Computed values

CaScCu2Ga2 (P-3m1) by r2SCAN meta-GGA -> ΔHf -0.50 eV atom⁻¹
antifluorite Mg2C by HSE06 hybrid DFT -> computed minimum direct band gap 2.337 eV
TiNbGaC (P63mc) by DFT-LDA -> ΔHf -0.73 eV atom⁻¹
HfMoGe (Pnma), -0.5% biaxial strain in the (010) plane by HISS -> atomic volume 16.8 Å³ per atom